transition state for the gas-phase protolysis reaction SiHCl3 + CH3OH → SiHCl2OCH3 + HCl, singlet reaction channel / ωB97X-D3(BJ) / bond-breaking Si···Cl distance 2.57 Å / Mayer bond order of the breaking Si–Cl bond 0.53 / bond-breaking H···O distance 1.07 Å / Mayer bond order of the breaking H–O bond 0.63 / incipient Si–O bond distance 1.76 Å / Mayer bond order between the bond-forming Si and O atoms 0.82
COS on a (2×2)-O overlayer at fcc hollows on Ir(111), θ_O = 1/4 ML, coverage 0.98 per nm², reacted: split into CO (on Ir) and S (on Ir), 1 S-C bond opened / rev-vdW-DF2 (remark: not checked against measurements; other products may be lower) / reactive adsorption energy E_ads vs. gas-phase adsorbate (more negative = stronger binding) -2.95 eV
underdense amorphous InGaZnO4 of density 5.24 g/cm³, In atom (bonded to 4 O at 2.04 to 2.28 Å), sample 2, generated by quenching, no defect introduced / HSE06 on r²SCAN geometries (remark: such values missed their lab check, which had only other elements; a learned potential made the glass) / ¹¹⁵In NQCC (C_Q) -457 MHz
reaction Mo((CH3)3CN)2(N(CH3)2)2* → Mo((CH3)3CN)2(N(CH3)2)* + N(CH3)2* on Si-terminated Mo3Si(110) / rev-vdW-DF2 (remark: this method puts whole depositions too far uphill) / ΔE_rxn (species adsorbed separately) -0.76 eV
SiO2 on (11-20) 4H-SiC, C vacancy (charge 0; 3.8 Å into the 4H-SiC from the interface; nearest its centre are Si at 1.8 Å, Si at 1.8 Å and Si at 1.8 Å) in a stack / PBEsol on HSE06 geometries (remark: atoms' shifts narrowly missed their lab check; one small model of the interface) / change in Si 2p binding energy on introducing the defect (initial-state model, 2-atom average for the lower-valued of 2 kinds of site 1.8 Å from the defect centre) 0.15 eV / defect-induced Si 2p XPS binding energy shift in the initial-state approximation for the one atom of the higher-valued of 2 types located 1.8 Å from the center of the defect 0.31 eV / Si 2p ΔBE due to the defect (initial state, single atom, r = 1.9 Å from the defect centre) 0.07 eV / change in C 1s binding energy on introducing the defect (initial-state model, 2-atom average for the lower-valued of 2 kinds of site 2.9 Å from the defect centre) 0.35 eV / defect-induced C 1s XPS binding energy shift in the initial-state approximation for the one atom of the higher-valued of 2 types located 2.9 Å from the center of the defect 0.42 eV / initial-state contribution to the defect-induced C 1s binding-energy shift ΔEB, averaged over 2 atoms at a distance of 3.0 Å from the defect center 0.20 eV
NbAs [I4_1md, #109], self-supporting film (orientation (001), thickness 1.77 nm), thickness: 12 atomic layers, surfaces: nonequivalent, top termination: Nb / PBEsol on rescaled r²SCAN geometries (remark: this method missed its lab check on elements' work functions) / average work function of the top and bottom surfaces 4.47 eV
bare TiN(100) compared with a-Si3N4 terminated by 4.3 NH2 and 4.3 NH groups per nm², initial uptake of RuO4 after the inhibitor trichloro(propyl)silane (100 Pa; a layer with a one-molecule gap in each cell wherever it stays), P_prec = 10 Pa / transition-state theory on optB88-vdW//r²SCAN+rVV10 (no better than guessing on published processes) (remark: r2SCAN+rVV10 missed its lab check on sticking probabilities; first steps on ideal surfaces, not a film's selectivity; one patch of a glass that a learned potential made; the limits are for a further step that takes 1 s or no time; the slab has a lower form; this approach missed its lab check on selectivity; uptake on Si3N4 is rough; uptake on TiN(100) may be too high) / lower limit of log10(uptake rate on TiN(100) / uptake rate on Si3N4) at 350 °C 7.9 / upper end of the estimated range of log10 of the TiN(100)-to-Si3N4 uptake rate ratio at 350 °C 10.7
the gas-phase reaction TiCl2(NH2)2 → TiCl(NH2)2 + Cl / ωB97M-V//PBE0-D3(BJ) / bond-breaking enthalpy at 298 K 396.6 kJ/mol / reaction Gibbs free energy at 298 K and 1 bar 356 kJ/mol / reaction Gibbs free energy at 500 K and 1 bar 328 kJ/mol / reaction Gibbs free energy at 700 K and 1 bar 300 kJ/mol
Si0.5Ge0.5(100)-(2×1) slab with every dimer atom bonded to a single H, etch step (*Ge)2(*SiH)GeH + H2O(g) → (*Ge)2GeH(OH) + *SiH2 (H2O breaking the Ge-Si dimer bond), simulation cell with a 1.22 nm² cross-section parallel to the surface / HSE06-D3(BJ)//r²SCAN+rVV10 (remark: not checked against measurements; one random arrangement of the alloy) / adsorption energy before reaction (negative if bound) -0.23 eV / reaction energy with the separated reactants as the zero of energy 0.00 eV
amorphous ternary oxide containing indium and zinc in a mole ratio of 1 to 1, O atom (bonded to 3 In and 1 Zn at 2.01 to 2.26 Å), sample 2, generated by quenching, no defect introduced / HSE06 on r²SCAN geometries (remark: such values missed their lab check; a learned potential made the glass) / ¹⁷O quadrupole coupling C_Q (eQV_zz/h) 2.66 MHz
NH2 adsorbed on fluorinated rutile SnO2(110), with 4.7 terminal F and 4.7 bridging F per nm², coverage 0.78 per nm², intact / rev-vdW-DF2//r²SCAN+rVV10 (remark: not checked against measurements; depends on the slab's thickness) / adsorption energy (negative if bound) -0.80 eV
α-quartz SiO2, substitutional P on the Si site next to substitutional As on the Si site (P_Si–As_Si), charge -1, spin 1/2, about C1 symmetry, nucleus: P with 4 O at 1.45 to 1.57 Å, part of the defect, 3.87 Å from the atom with the most spin / HSE06 hybrid DFT (remark: this charge is never the stable one) / atomic spin population (Voronoi partitioning) 0.004 electrons / atomic s spin population ρs (PAW sphere) 0.001 electrons / p-orbital spin population in the atom's PAW sphere 0.002 electrons / atomic d spin population ρd (PAW sphere) 0.001 electrons
Pd2Si [P-62m, #189], self-supporting film (orientation (10-10), thickness 0.56 nm), 7 atomic layers thick, terminated on each side by Pd 0.34 Å above the next Si plane before relaxation, current in the [0001] direction at 300 K / r2SCAN meta-GGA (remark: not checked against measurements) / ballistic Landauer conductance per width 3.01 G₀/nm / area-specific ballistic conductance G_bal/A 0.416 ×10¹⁵ S/m² / ballistic conductance per unit area relative to bulk 0.886 / conductivity relative to bulk at the same constant relaxation time 0.531
reaction BC* → B* + C* on Ru/Si-terminated CsCl-type RuSi(110) / harmonic transition-state theory on r²SCAN+rVV10//rev-vdW-DF2 (remark: the same calculation in rev-vdW-DF2 missed its lab check on barriers; the surface itself rearranges) / lg(k_fwd/s⁻¹) at 200 °C 0.5 / lg(k_fwd/s⁻¹) at 300 °C 2.7 / lg(k_fwd/s⁻¹) at 400 °C 4.3
the reaction Ta(NH)Br* → TaBr* + NH* on N-terminated ε-TaN(10-11) / r²SCAN+rVV10//rev-vdW-DF2 (remark: the same calculation in rev-vdW-DF2 missed its lab check; the saddle has no imaginary mode on a rigid slab) / activation energy (Ea) relative to the adsorbed reactant state 0.89 eV
gaseous NbI5 / ωB97X-D3(BJ) / dipole moment 0.14 D
Pca2_1 HfO2 (001) slab in vacuum (12 cation layers), polar axis ∥ c, adsorbate-free, P+ and P− faces refer to the as-cut slab / one-shot HSE06 on r²SCAN+rVV10 orbitals and geometries (remark: not checked against measurements; the film left that phase as it relaxed, and what it became depends on the search; the phase may yet survive in DFT; a lower form may have been missed) / slab energy in excess of the bulk crystal divided by the total area of both surfaces 1.486 J/m2 / energy with respect to the bulk monoclinic (P21/c) phase 274.4 meV per cation
dissociation of Si3H8* into SiH3SiHSiH3* and H* on the Si-terminated CoSi2(111) surface precovered with 16.1 Si atoms/nm², 1.12 nm² of surface per periodic cell / rev-vdW-DF2 / transition-state Si–H bond length for the bond being broken 1.73 Å / absolute value of the transition-state imaginary frequency, frozen slab 429 cm^-1 / net QTAIM charge on the adsorbate in the transition state -0.21 e / ZPE correction to the forward barrier -0.10 eV
gas-phase reaction cyclo[CH(CH2CH3)CH2CH2CH2CH2CH2] → cyclo[CH2CH2CH2CH2CH2CH] + C2H5 / ωB97M(2)//PBE0-D3(BJ) / reaction enthalpy ΔrH at T = 298 K 372.1 kJ/mol
O(2×2)/Ru(0001) surface with hcp-site O at 1/4 ML coverage, C atom (bonded to 3 H and C) of intact adsorbed Si(nPr)Cl3, θ = 0.99 nm⁻² / r²SCAN+rVV10 (remark: at best metastable, as a reacted form is lower) / shortest C–H bond length 1.09 Å / longest C–H bond 1.12 Å / C-C bond distance 1.52 Å / z coordinate relative to the highest non-hydrogen atom of the slab without adsorbate 1.9 Å
single Cu adatom at an Si-substituted B-type step of Cu(111), with every second edge atom replaced by Si / transition-state theory on r²SCAN+rVV10 (remark: this method missed its lab check on barriers; the added element's arrangement is assumed) / hop frequency per pathway along the bottom of the step at 25 °C 2900 s⁻¹ / hop frequency per pathway along the bottom of the step at 100 °C 180000 s⁻¹ / hop frequency per pathway along the bottom of the step at 250 °C 2e+07 s⁻¹ / hop frequency per pathway along the bottom of the step at 400 °C 2.8e+08 s⁻¹
am-Ga2O3, O atom (neighbours Ga at 1.83 Å (which has 4 O), Ga at 1.92 Å (3 O), Ga at 2.04 Å (5 O), Ga at 2.29 Å (6 O); 2.67 Å from the defect) at an O vacancy (charge +1; the missing O was bonded to 3 Ga; nearest metals Ga at 1.9 Å, Ga at 2.4 Å, Ga at 3.0 Å, Ga at 3.2 Å and Ga at 3.7 Å) / HSE06 on r²SCAN geometries (remark: a learned potential made the glass; this form is never the stable one in HSE06) / s contribution to the local spin moment in the PAW sphere 0.008 electrons / p-orbital spin population in the atom's PAW sphere 0.063 electrons
MoP [P-6m2, #187], self-supporting film (orientation (0001), thickness 3.02 nm), 19 atomic layers, symmetric P termination / PBEsol on rescaled r²SCAN geometries (remark: not checked against measurements) / energy ΔE above the bulk crystal at T = 0 K with a black phosphorus reservoir for atoms in excess of stoichiometry 0.083 eV per atom / surface energy per nominal area at 0 K (excess atoms referenced to black phosphorus) 1.42 J/m2
the reaction CH3CH(CH3)OH* → CH3CH(CH2)OH* + H* on Rh(111) precovered with 3.0 PF3 per nm², 1.01 nm² cell / harmonic transition-state theory on r²SCAN+rVV10//rev-vdW-DF2 (remark: the same calculation in rev-vdW-DF2 missed its lab check on clean surfaces' barriers; the slab's lower magnetic state isn't used; may be too fast, as any rise to the separated fragments isn't counted) / lg(k_fwd/s⁻¹) at 200 °C 5.4 / lg(k_fwd/s⁻¹) at 300 °C 6.5 / lg(k_fwd/s⁻¹) at 400 °C 7.3
Nb + I system (two neutral atoms in free space), spin-polarized (unrestricted), lowest state found / scalar-relativistic r²SCAN / number of excess majority-spin electrons at a distance of 0.9 Å 0.00 / number of excess majority-spin electrons at a distance of 1 Å 2 / number of excess majority-spin electrons at a distance of 1.1 Å 2 / number of excess majority-spin electrons at a distance of 1.2 Å 0.00 / number of excess majority-spin electrons at a distance of 1.3 Å 0.00 / number of excess majority-spin electrons at a distance of 1.4 Å 2
N_O defect in a-In-Ga-Zn-O with a cation ratio of In:Ga:Zn = 5:1:6, O site with Ga–O = 1.83 Å, Zn–O = 1.90 Å and In–O = 2.20 Å before defect formation / r2SCAN meta-GGA (remark: a learned potential made the glass; not checked against measurements, and a related check on crystals missed; a single hole may be bound too weakly; one site in one model) / defect correlation energy U_eff 0.11 eV
1st TS for Si-O cleavage with HF2⁻(aq) as the etching species and the Si(OH)2F-OSiH3 cluster standing in for SiO2, 3 further explicit waters, etchant at 1 mol/L, associative path; at this point: Si-F forms / B3LYP-D4/C-PCM / Si–O(leaving group) distance 1.632 Å / magnitude of the imaginary wavenumber 160 cm^-1 / Si···F distance for the bond being formed 2.289 Å / ∠(incoming group···central atom–leaving group) 82 °
hexagonal wurtzite Al0.75Sc0.25N with a cation-site Be fraction of 4.17% and an anion-site O fraction of 4.17%, no applied stress, one SQS realization with cell contents Al34Sc12Be2N46O2 / HSE06 hybrid DFT (remark: this method missed its lab check) / calculated E_gap (counting any defect levels) 4.8 eV
amorphous phase of In-Ga-Zn-O with 1:1:4 cation stoichiometry, Zn atom (bonded to 4 O at 1.94 to 2.02 Å), sample 3, generated by quenching, no defect introduced / HSE06 on r²SCAN geometries (remark: such values missed their lab check; a learned potential made the glass) / nuclear quadrupole coupling constant C_Q of ⁶⁷Zn 21.8 MHz
Al(CH3)3 adsorbed on Al/Ni-terminated NiAl(110) precovered with 1.2 acac per nm², 1.64 nm² cell, acac: acetylacetonate / rev-vdW-DF2 / minimum bond length from adsorbed-species aluminum to surface nickel 2.47 Å / shortest bond from adsorbate Al to surface Al 2.77 Å / minimum bond length from adsorbed-species carbon to surface aluminum 2.16 Å / d_max(Al-C) within the adsorbate 2.30 Å
gas-phase reaction AlMe2Cl(NCMe) → AlMe2Cl + MeCN, NCMe: acetonitrile / ωB97M(2)//PBE0-D3(BJ) (remark: this method missed its lab check) / bond-breaking enthalpy at 298 K 80.9 kJ/mol
Pca2_1 Hf0.5Zr0.5O2 (001) slab in vacuum (6 cation layers), polar axis c, Hf and Zr in alternate planes, with 2 × (OH⁻ added on the positive face and H⁺ added on the negative face) per 26 Å² cell, faces named by its polarization as cut / r²SCAN+rVV10 (remark: not checked against measurements; the film left that phase as it relaxed, and what it became depends on the search) / cation interlayer distance d_1,2, counted from the positive polar face 2.631 Å / cation interlayer distance d_2,3, counted from the positive polar face 2.606 Å / cation interlayer distance d_3,4, counted from the positive polar face 2.620 Å / cation interlayer distance d_4,5, counted from the positive polar face 2.606 Å / cation interlayer distance d_5,6, counted from the positive polar face 2.632 Å